formula; case; functional; remark; overall reaction energy per atom removed [eV]
fluorinated α-Al₂O₃(0001) with 15.3×10¹⁴ F/cm²; reaction Al* + 3 F* + C2H6(g) → Al vacancy + AlF2(C2H5)(g) + HF(g) at a top Al atom (originally bonded to 3 O and 3 F), 1.37 nm² surface cell; r²SCAN+rVV10; this method missed its lab check on which materials etch; 6.73